Computed values

| compound | system | functional | highest occupied level of the slab (before the step, relative to vacuum) [eV] | lowest unoccupied level of the slab (before the step, relative to vacuum) [eV] | change in the cell's outward dipole (at the transition state, from the surface before the step) [e Å] |
|---|---|---|---|---|---|
| α-cristobalite SiO$_2$(101) with a surface F concentration of 4.9 × 10¹⁴ atoms/cm² | etch step (*O)2SiF2 + CF4(g) → (*O)SiF3 + *OCF3 (CF4 breaking the Si-O back bond; once the site has reacted with 1 HF), 1.63 nm² surface cell | r²SCAN+rVV10 | -9.26 | -2.27 | 0.53 |